Simulation summary

Within PBE, Ce₃Co₃As₄ (space group I4̄3d, no. 220) is found to have a total magnetic moment per atom of 0.2 μB per atom.
Rh₂VGe (space group Fm3̄m, no. 225) was studied in r²SCAN, where its total magnetic moment per atom equals 0.7 μB per atom.
Ce₂RuZn₄ (space group P4/nmm, no. 129) was studied in PBE, where its total magnetic moment per atom equals 0.0 μB per atom.
UOsSi (space group P63/mmc) was studied in r²SCAN, where its total magnetic moment per atom equals 0.0 μB per atom.
Ta₂WTe (space group P4/nmm, no. 129) was studied in PBE, where its total magnetic moment per atom equals 0.0 μB per atom.
Within PBEsol, Ba₂CrF₆ (space group P1̄, no. 2) is found to have a total magnetic moment per atom of 0.0 μB per atom.
Within r2SCAN+rVV10, potassium yttrium tetrafluoride (space group I4₁/amd, no. 141) is found to have a total magnetic moment per atom of 0.0 μB per atom.
Within r²SCAN, NaSr3TaO6 (space group R-3c) is found to have a total magnetic moment per atom of 0.0 μB per atom.
NaCaScO₃ (space group C2/m, no. 12) was studied in r²SCAN, where its total magnetic moment per atom equals 0.0 μB per atom.
Within PBE, ErAgSn (space group P6₃mc, no. 186) (remark: 4f moments left out) is found to have a total magnetic moment per atom of 0.0 μB per atom.
Within PBE, HgTa2O6 (space group Cmc21) is found to have a total magnetic moment per atom of 0.0 μB per atom.
Within r²SCAN, Gd3Ir7B2 (space group R-3m) is found to have a total magnetic moment per atom of 1.8 μB per atom.